Calculated properties

Q: What does PET-OMAD-S (machine-learned potential) give for MoPt3 [P4/mmm]?
A: The elastic stiffness c44 is 100.8 GPa, the ν (Hill average) is 0.331, the isotropic aggregate VP is 4.641 km s⁻¹, the transverse acoustic velocity vT in polycrystalline form is 2.333 km s⁻¹ and the Debye temperature from elastic constants is 316.2 K.

Task: estimate the HSE06 result for ZrAgSn [F-43m].
Answer: elastic stiffness c44 45.95 GPa, ν (Hill average) 0.351, isotropic aggregate VP 4.370 km s⁻¹, transverse acoustic velocity vT in polycrystalline form 2.094 km s⁻¹ and Debye temperature from elastic constants 247.8 K